Calculated properties

Within PBE, bismuth telluride (R-3m) (remark: doubtful: the gap is so narrow that the bands may be inverted) is found to have a mean electron effective mass of 0.09 m_e. In experiments on it, the electron mass is 0.58 m_e (tetradymite, density-of-states).